Simulation summary

crystal	space group	case	functional	remark	result
CuIn<sub>2</sub>	No. 225	on the lattice of AuIn2	LAK	-	average DOS within approximately ±0.2 eV of the Fermi level 0.387 states/eV per atom; ⟨v<sub>F</sub>⟩ 12.10 10⁵ m/s
Ge<sub>4</sub>NF<sub>4</sub>Cl	-	two-dimensional crystal	PBE	doubtful	ionisation energy 4.96 eV
PtPdSi2	P21/m	-2% biaxial strain in the (010) plane	PET-OMat-S (machine-learned potential)	-	softest optical mode frequency at q = 0 (negative if unstable) 41.12 cm^-1
HfZrWC	P-6m2	-3% uniaxial strain along [0001]	RPBE	-	average DOS within approximately ±0.2 eV of the Fermi level 0.865 states/eV per atom; elastic strain energy 10.90 meV atom⁻¹; uniaxial normal stress (compression negative) -7.265 GPa
Li<sub>2</sub>CrO<sub>3</sub>	No. 9	-	PBE	-	V/N 8.4 Å³ per atom
Ag<sub>4</sub>Cu<sub>3</sub>Al<sub>3</sub>	No. 38	at 10 GPa	rev-vdW-DF2	-	V/N 14.2 Å³ per atom
Fe<sub>6</sub>ZnSi	No. 10	+1.6% uniaxial strain along [100]	PBE	-	unit-cell edge length a 2.558 angstrom; unit cell dimension b 7.704 angstrom; cell parameter along the c axis 4.972 angstrom; D<sub>calc</sub> 7.471 g/cm3; ⟨d<sub>NN</sub>⟩ 2.436 angstrom; minimum distance from Zn to its nearest neighbors 2.468 angstrom
WC-type molybdenum mononitride	-	-	PBE	-	average DOS within approximately ±0.2 eV of the Fermi level 0.540 states/eV per atom; ⟨v<sub>F</sub>⟩ 6.324 10⁵ m/s